First-principles data

- AlZn2AuLa (Imm2, #44): r²SCAN theoretical density 8.088 g/cc, mean nearest-neighbour (NN) spacing 2.712 Å, lattice parameter a 4.301 Å, lattice parameter b 4.311 Å, unit cell dimension c 10.93 Å, mean Au-site bond distance (CN = 5) 2.606 Å
- Rb3I2ClF6 (C2/m, #12): GGA-PBEsol theoretical density 3.298 g/cc, mean nearest-neighbour (NN) spacing 2.224 Å, lattice parameter a 7.958 Å, lattice parameter b 13.78 Å, unit cell dimension c 6.569 Å, angle between the a and c axes of the conventional cell 112.7 degrees
- Rh6Sm2BC (Fm-3m, #225): GGA-PBEsol theoretical density 10.81 g/cc, mean nearest-neighbour (NN) spacing 2.239 Å, lattice parameter a 8.330 Å, avg. distance from C to its 6 NNs 2.055 Å, avg. distance from B to its 6 NNs 2.110 Å
- GaLi4Br5 (I4/m, #87): HSE theoretical density 3.558 g/cc, mean nearest-neighbour (NN) spacing 2.691 Å, lattice parameter a 8.925 Å, unit cell dimension c 5.825 Å, mean Li-site bond distance (CN = 6) 2.821 Å
- Cu3CoNiTa (R3m, #160): r²SCAN theoretical density 11.23 g/cc, mean nearest-neighbour (NN) spacing 2.446 Å, lattice parameter a 4.639 Å, unit cell dimension c 11.65 Å, avg. distance from Cu to its 6 NNs 2.332 Å, avg. distance from Co to its 6 NNs 2.358 Å
- ordered ScSe0.5S0.5 (R-3m, #166): r²SCAN theoretical density 4.387 g/cc, mean nearest-neighbour (NN) spacing 2.619 Å, lattice parameter a 3.763 Å, unit cell dimension c 18.61 Å, minimum distance from Sc to any other atom 2.563 Å
- RhCoIr2Ba2B4 (C222, #21): r²SCAN theoretical density 8.413 g/cc, mean nearest-neighbour (NN) spacing 2.321 Å, lattice parameter a 5.455 Å, lattice parameter b 11.46 Å, unit cell dimension c 5.454 Å, avg. distance from Rh to its 4 NNs 2.129 Å
- Zn3BN3 (P4/mmm, #123): r²SCAN theoretical density 5.699 g/cc, mean nearest-neighbour (NN) spacing 1.739 Å, lattice parameter a 3.033 Å, unit cell dimension c 7.886 Å, mean first-shell distance at the Zn site 2.171 Å
- LaC (I4/mmm, #139): GGA-PBEsol theoretical density 6.452 g/cc, mean nearest-neighbour (NN) spacing 2.404 Å, lattice parameter a 4.019 Å, unit cell dimension c 4.809 Å, mean C-site bond distance (CN = 4) 2.623 Å
- In2YTe2S2 (Cm, #8): r²SCAN theoretical density 5.292 g/cc, mean nearest-neighbour (NN) spacing 2.780 Å, lattice parameter a 13.51 Å, lattice parameter b 4.101 Å, unit cell dimension c 7.330 Å, angle between the a and c axes of the conventional cell 99.61 degrees
- BaSbO3 (R-3): HSE theoretical density 6.723 g/cc, mean nearest-neighbour (NN) spacing 2.189 Å, lattice parameter a 5.996 Å, unit cell dimension c 14.62 Å, avg. distance from Sb to its 6 NNs 2.125 Å
- BiInRb2I6 (R-3, #148): r²SCAN theoretical density 4.288 g/cc, mean nearest-neighbour (NN) spacing 3.249 Å, lattice parameter a 8.931 Å, unit cell dimension c 21.12 Å, mean Rb-site bond distance (CN = 9) 4.183 Å
- SrAg2SnSi (I4mm): GGA-PBEsol theoretical density 6.777 g/cc, mean nearest-neighbour (NN) spacing 2.736 Å, lattice parameter a 4.493 Å, unit cell dimension c 10.93 Å, mean Ag-site bond distance (CN = 8) 2.923 Å
- CdZnO2 (R3m): r²SCAN theoretical density 6.272 g/cc, mean nearest-neighbour (NN) spacing 2.036 Å, lattice parameter a 3.362 Å, unit cell dimension c 34.04 Å, mean O-site bond distance (CN = 4) 2.088 Å
- MgAg2Se4 (I41/a): r²SCAN theoretical density 5.869 g/cc, mean nearest-neighbour (NN) spacing 2.541 Å, lattice parameter a 7.083 Å, avg. distance from Mg to its 8 NNs 2.912 Å
- CsRb2As (Fm-3m): HSE theoretical density 3.938 g/cc, mean nearest-neighbour (NN) spacing 3.729 Å, lattice parameter a 8.612 Å, mean Rb-site bond distance (CN = 8) 3.729 Å